We ran r2SCAN+U on CrMn3O8 (No. 186) (temp. 600 K) and found that its lattice thermal conductivity is 9.2 W/m·K, its lattice thermal conductivity κ_pure of isotopically pure material is 9.2 W/m·K, its lattice thermal conductivity at a grain size of 100 nm is 6.3 W/m·K, its lattice component of thermal diffusivity is 2.5 mm²/s, its constant-volume heat capacity is 3.70 MJ/(m³ K) and its anharmonic phonon linewidth as a percentage of phonon frequency (weighted by heat capacity) is 1.6.

We ran r2SCAN+U on Fe4DyBaO7 (No. 1) (temp. 300 K) and found that its lattice thermal conductivity is 1.2 W/m·K, its lattice thermal conductivity κ_pure of isotopically pure material is 1.2 W/m·K, its lattice thermal conductivity at a grain size of 100 nm is 1.1 W/m·K, its lattice component of thermal diffusivity is 0.50 mm²/s, its constant-volume heat capacity is 2.47 MJ/(m³ K) and its anharmonic phonon linewidth as a percentage of phonon frequency (weighted by heat capacity) is 5.9.

We ran r²SCAN on IrMnTiGe (No. 216) (temp. 300 K) and found that its lattice thermal conductivity is 12 W/m·K, its lattice thermal conductivity κ_pure of isotopically pure material is 13 W/m·K, its lattice thermal conductivity at a grain size of 100 nm is 8.0 W/m·K, its lattice component of thermal diffusivity is 4.4 mm²/s, its constant-volume heat capacity is 2.85 MJ/(m³ K) and its anharmonic phonon linewidth as a percentage of phonon frequency (weighted by heat capacity) is 0.47.

We ran r²SCAN on Mg2Zn3SeS4 (I-4m2) (at 600 K) and found that its κ_lat (a axis) is 6.8 W/m·K, its lattice thermal conductivity along the b axis is 6.8 W/m·K and its κL along c is 3.9 W/m·K.

When CdMgO2 (No. 166) (temp. 300 K) is calculated with r²SCAN, the lattice thermal conductivity is 8.7 W/m·K, the lattice thermal conductivity κ_pure of isotopically pure material is 9.0 W/m·K, the lattice thermal conductivity at a grain size of 100 nm is 6.3 W/m·K, the lattice component of thermal diffusivity is 2.8 mm²/s, the constant-volume heat capacity is 3.07 MJ/(m³ K) and the anharmonic phonon linewidth as a percentage of phonon frequency (weighted by heat capacity) is 2.5.

When tetragonal MoNd2O6 (No. 142) (temp. 300 K) is calculated with r²SCAN, the κ_lat (a axis) is 3.5 W/m·K, the lattice thermal conductivity along the b axis is 3.5 W/m·K and the κL along c is 2.5 W/m·K.

We ran r²SCAN on Pr3Si2S8I (C2/c) (at 600 K) and found that its κ_lat (a axis) is 0.60 W/m·K, its lattice thermal conductivity along the b axis is 0.65 W/m·K and its κL along c is 0.71 W/m·K.

When ZrNiBa2S5 (No. 36) (temp. 600 K) is calculated with r2SCAN+rVV10, the κ_lat (a axis) is 1.8 W/m·K, the lattice thermal conductivity along the b axis is 0.57 W/m·K and the κL along c is 0.68 W/m·K.

When Y3MnGaS7 (P63) (at 600 K) is calculated with r²SCAN, the κ_lat (a axis) is 0.92 W/m·K, the lattice thermal conductivity along the b axis is 0.92 W/m·K and the κL along c is 1.4 W/m·K.

We ran r2SCAN+rVV10 on Al4CdSb4S (No. 160) (temp. 300 K) and found that its lattice thermal conductivity is 13 W/m·K, its lattice thermal conductivity κ_pure of isotopically pure material is 13 W/m·K, its lattice thermal conductivity at a grain size of 100 nm is 6.1 W/m·K, its lattice component of thermal diffusivity is 9.7 mm²/s, its constant-volume heat capacity is 1.33 MJ/(m³ K) and its anharmonic phonon linewidth as a percentage of phonon frequency (weighted by heat capacity) is 0.64.

When CuSi2P3 (Imm2) (at 600 K) is calculated with r²SCAN, the lattice thermal conductivity is 13 W/m·K, the lattice thermal conductivity κ_pure of isotopically pure material is 13 W/m·K, the lattice thermal conductivity at a grain size of 100 nm is 6.0 W/m·K, the lattice component of thermal diffusivity is 5.9 mm²/s, the constant-volume heat capacity is 2.20 MJ/(m³ K) and the anharmonic phonon linewidth as a percentage of phonon frequency (weighted by heat capacity) is 1.5.

When ScYSi2O7 (No. 5) (temp. 300 K) is calculated with r²SCAN, the κ_lat (a axis) is 7.9 W/m·K, the lattice thermal conductivity along the b axis is 6.2 W/m·K and the κL along c is 7.7 W/m·K.

We ran r²SCAN on BaVO2(AsO4) (P21/c) (at 600 K) and found that its lattice thermal conductivity is 1.1 W/m·K, its lattice thermal conductivity κ_pure of isotopically pure material is 1.1 W/m·K, its lattice thermal conductivity at a grain size of 100 nm is 1.0 W/m·K, its lattice component of thermal diffusivity is 0.41 mm²/s, its constant-volume heat capacity is 2.58 MJ/(m³ K) and its anharmonic phonon linewidth as a percentage of phonon frequency (weighted by heat capacity) is 6.4.

We ran r²SCAN on AlZnLa3S7 (No. 173) (temp. 600 K) and found that its κ_lat (a axis) is 0.87 W/m·K, its lattice thermal conductivity along the b axis is 0.87 W/m·K and its κL along c is 1.2 W/m·K.

When SnZnBa2S5 (No. 36) (temp. 300 K) is calculated with r2SCAN+rVV10, the κ_lat (a axis) is 2.3 W/m·K, the lattice thermal conductivity along the b axis is 0.95 W/m·K and the κL along c is 1.3 W/m·K.

We ran r²SCAN on TaAlO4 (No. 12) (temp. 600 K) and found that its κ_lat (a axis) is 6.7 W/m·K, its lattice thermal conductivity along the b axis is 10 W/m·K and its κL along c is 7.0 W/m·K.